compound & space group & case & theory & result \\
\hline
Cd5Zn3Se6Te2 & R3m & Mg substituting for Zn (site 1 of 3), 1 in 9 & DFT (r2SCAN) & lattice constant a 4.285 Å; lattice constant c 84.92 Å; mean distance from the doped site to its 4 nearest neighbours 2.684 Å; change in volume per atom 0.609 % \\
C15 PuRu$_{2}$ & - & palladium dopant on a ruthenium site ($\mathrm{Pd_{Ru}}$), site fraction 1/16 & DFT (PBEsol) & lattice constant a 7.405 Å; mean distance from the doped site to its 6 nearest neighbours 2.651 Å; change in volume per atom 0.406 % \\
BaSr$_{3}$Cu$_{2}$ & C2/m & zinc dopant on a copper site ($\mathrm{Zn_{Cu}}$) (site 2 of 2), site fraction 1/12 & DFT (r2SCAN) & lattice constant a 19.40 Å; lattice constant b 4.397 Å; lattice constant c 14.13 Å; mean distance from the doped site to its 2 nearest neighbours 2.510 Å; change in volume per atom 0.393 % \\
yttrium tetraboride (YB$_{4}$) & P4/mbm & phosphorus dopant on a boron site ($\mathrm{P_{B}}$) (site 1 of 3), site fraction 1/32 & DFT (r2SCAN) & lattice constant a 7.136 Å; lattice constant c 4.079 Å; mean distance from the doped site to its 5 nearest neighbours 1.893 Å; change in volume per atom 2.490 % \\
Ir$_{5}$Al & Cmmm & - & DFT (r2SCAN) & lattice constant a 3.842 Å; lattice constant b 11.61 Å; lattice constant c 3.799 Å \\
Na2PbI4 & Cmmm & Sn substituting for Pb, 12.5% Sn & hybrid DFT (HSE06) & lattice constant a 9.220 Å; lattice constant b 13.13 Å; lattice constant c 4.615 Å; mean distance from the doped site to its 6 nearest neighbours 3.197 Å; change in volume per atom -0.165 % \\
Ba2ZnO3 & C2/c & Y substituting for Ba (site 1 of 2), 1 in 8 & DFT (r2SCAN) & lattice constant a 5.866 Å; lattice constant b 11.28 Å; lattice constant c 12.40 Å; mean distance from the doped site to its 6 nearest neighbours 2.444 Å; change in volume per atom -1.971 % \\
Zr$_{3}$NiO & Cmcm & - & DFT (r2SCAN) & lattice constant a 3.336 Å; lattice constant b 10.94 Å; lattice constant c 8.790 Å \\
Na$_{3}$CrH$_{6}$ & R-3 & - & DFT (r2SCAN) & lattice constant a 5.437 Å; lattice constant c 13.13 Å \\
In$_{6}$GaBi & P4/mmm & - & DFT (r2SCAN) & lattice constant a 4.848 Å; lattice constant c 8.936 Å \\
CaRhSiN & P4/nmm & - & DFT (r2SCAN) & lattice constant a 3.888 Å; lattice constant c 8.271 Å; density 4.915 g/cm³; mean distance to the nearest neighbour 2.005 Å; shortest distance between two atoms 1.678 Å \\
Sc$_{3}$In$_{2}$Al & P4/mmm & - & DFT (r2SCAN) & lattice constant a 3.160 Å; lattice constant c 12.78 Å \\
Ba$_{2}$Se$_{3}$S & P1 & - & hybrid DFT (HSE06) & lattice constant a 4.933 Å; lattice constant b 5.387 Å; lattice constant c 8.584 Å \\
In4Ga3P2As5 & Cm & N substituting for P (site 2 of 2), 1 in 6 & DFT (r2SCAN) & lattice constant a 7.118 Å; lattice constant b 4.110 Å; lattice constant c 23.80 Å; mean distance from the doped site to its 4 nearest neighbours 2.165 Å; change in volume per atom -2.030 % \\
orthorhombic Al$_{8}$MoTaTi$_{2}$ & Pmm2, no. 25 & mercury substitutional on aluminum (site 3 of 8), 1 out of 16 & DFT (PBEsol) & lattice constant a 3.897 Å; lattice constant b 4.021 Å; lattice constant c 12.00 Å; mean distance from the doped site to its 12 nearest neighbours 2.852 Å; change in volume per atom 1.561 % \\
potassium vanadium antimonide (KV$_{3}$Sb$_{5}$) & P6/mmm & - & DFT (r2SCAN) & lattice constant a 5.452 Å; lattice constant c 9.232 Å \\